DFT results

Q: What does BEEF-vdW on rescaled rev-vdW-DF2 geometries give for migration of the F atom deeper into Cu at its (110) surface (1.8 fluorine atoms per square nanometre, from its most stable site on the surface to its most stable site 2.15 to 4.3 Å down) (remark: not checked against measurements; has an imaginary mode, so a lower structure may lie near; a whole plane shifted sideways, so it may depend on the slab's size; the saddle leads to a state with a displaced host atom)?
A: The ZPE-uncorrected overall barrier is 3.02 eV.

Q: What does PW6B95-D3(BJ)//ωB97X-D3(BJ) give for gaseous IrO(Me-amd)(CO) (Me-amd: N,N'-dimethylacetamidinate) (remark: the singlet is spin-contaminated, so the true gap may be twice this; strong spin-orbit coupling is left out)?
A: The singlet–triplet gap (ES − ET) is 25.3 kJ mol⁻¹.

Task: estimate the DFT-PBEsol result for the band of the bend of CH bonded to two C (mixed with the C-C stretch of CH bonded to two C; the 2nd highest in wavenumber of 9 such; one mode per cell) at the reacting site after the step Si-H* + SiPh(OMe)3 → Si-SiPh(OMe)2* + MeOH on H-terminated Si(100)-(2×1) (one H per dimer atom) (cell area 1.2 nm²) (remark: not checked against measurements; the product may have lower forms).
Answer: IR intensity per cell from the dynamic dipole normal to the surface 2.1 km/mol

Task: estimate the rev-vdW-DF2 result for H2O on acac-precovered Rh(211) (1.7 acac/nm²) (1.78 nm² cell, acac: acetylacetonate).
Answer: minimum bond length from adsorbed-species oxygen to surface rhodium 2.20 Å and max. O-H bond length (adsorbate) 1.01 Å

Task: estimate the HSE06 on r²SCAN geometries result for an O atom (bonded to 1 In and 3 Zn; 2.97 Å from the defect) at interstitial H (charge -1; as H on metal; nearest metals Zn at 1.6 Å, In at 1.9 Å, Zn at 2.4 Å, Zn at 3.1 Å and Zn at 3.4 Å) in amorphous In-Zn oxide (In:Zn = 1:3) (remark: such values missed their lab check; a learned potential made the glass; usually not the lowest form at this charge).
Answer: C_Q(¹⁷O) -1.49 MHz

Q: What does DFT-PBEsol give for the band of the antisymmetric Si-C stretch of CH3 bonded to Si (mixed with the rock of CH3 bonded to Si; one mode per cell) at the reacting site after the step S-H* + SiMe3(NMe2) → S-SiMe3* + HNMe2 on zinc-blende ZnS(110), with one H2S for each top Zn, a third of them split into SH and H (1.2 nm² cell) (remark: not checked against measurements; the product may have lower forms)?
A: The IR intensity per cell from the dynamic dipole normal to the surface is 0.2 km/mol.

Q: What does rev-vdW-DF2 give for the band of the Si-O stretch of OH bonded to Si (mixed with the motion of the slab's own bonds; bend of OH bonded to Si; 6 modes per cell) at the reacting site after the step O-SiMe3* + WF6 → O-WF5* + SiMe3F (earlier: SiMe3(NMe2) binds at O-H and loses NMe2 as HNMe2) on α-cristobalite SiO2(101) with a single-silanol density of 4.9 nm⁻² (cell area 1.6 nm²) (remark: such values missed their lab check in r2SCAN+rVV10; the product may have lower forms)?
A: The harmonic band position averaged over modes with intensities as weights is 943 cm⁻¹.

Q: What does r²SCAN with semicore states give for an O atom (bonded to 1 In, 1 Ga and 2 Zn at 1.85 to 2.23 Å) in amorphous In-Ga-Zn-O (In:Ga:Zn = 2:1:2) (quenched, defect-free, sample ID 6) (remark: such values missed their lab check; a learned potential made the glass)?
A: The C_Q(¹⁷O) is -2.81 MHz.

Task: estimate the ωB97M-V//r²SCAN+rVV10 result for ZrCl4 on an unpassivated rutile GeO2(110) surface (non-dissociative adsorption, θ = 0.93 nm⁻²) (remark: not checked against measurements; depends on the slab's thickness).
Answer: adsorption energy E_ads (negative = exothermic) -2.57 eV

Task: estimate the DFT-PBEsol result for MoCo2B4 (Immm) (remark: not checked against measurements).
Answer: ħ²ω_p² (Drude, E ∥ a) 14.8 eV², ħ²ω_p² (Drude, E ∥ b) 20.1 eV² and ħ²ω_p² (Drude, E ∥ c) 10.9 eV²

Task: estimate the DFT-PBEsol result for a single zirconium adatom on a bare InP(110) surface (remark: the same calculation in r2SCAN+rVV10 missed its lab check on barriers; the adatom is metastable, as it's lower once it enters or rearranges the surface; it may sink or react before it hops; it lies within the top layers, so is no ordinary adatom).
Answer: surface migration energy by the hopping mechanism, easiest direction 1.793 eV

Task: estimate the PBE0-D3(BJ)//ωB97X-D3(BJ) result for the protolytic elimination of CH4 from Pt(CH3)F(CO)2 + HF to form PtF2(CO)2 in the gas phase (remark: the same calculation in ωB97M-V missed its lab check on transition metals' reaction enthalpies).
Answer: enthalpy of reaction at 298 K 0.5 kJ mol⁻¹